DFT results

At the HSE06 hybrid DFT level, the Cd_In-Si_In associate in indium phosphide (InP) shows a net spin moment (charge 0) of 0 μB.
According to HSE06 hybrid DFT, the C_N-Vac_Al associate in aluminum nitride (AlN) (remark: C_N–v_Al(-4) may not be converged; C_N–v_Al can rearrange into a lower defect) has a net spin moment (charge -4) of 0 μB.